Calculations on Y on Hf's site in a stack of amorphous HfO2 and amorphous SiO2 between TiN(001) electrodes with 1.7 more O per nm² (2.6 Å from the electrode's outer plane at interface 1 (with the amorphous HfO2), at a site bonded to 1 N + 6 O, 8.6×10¹³ per cm²) with LAK (remark: one site in one model) yield a Bader electron transfer from the defect to the electrode of -0.51 and a net atomic charge of Y from Bader analysis of 2.21 e.